Simulation summary

| compound | space group | system | method | remark | result |
|---|---|---|---|---|---|
| Ta2MoCo | P4/mmm | - | r2SCAN | - | formation energy -0.1 eV/atom |
| In2GaAlP4 | P3m1 | at 6 GPa | PET-MAD-S 1.6 (machine-learned potential) | without LO-TO splitting | highest zone-center phonon frequency 477 cm-1 |
| EuAgSeF | P4/nmm | - | r2SCAN+SOC | - | density of states within about 0.2 eV of the Fermi level 1.287 states/eV per atom; largest spin moment on one atom 6.512 μB; largest orbital moment on one atom, in size 0.178 μB |
| Sc4SiSeS2 | P2/m | - | PBEsol | - | phonon-limited resistivity at 300 K 22 μΩ cm |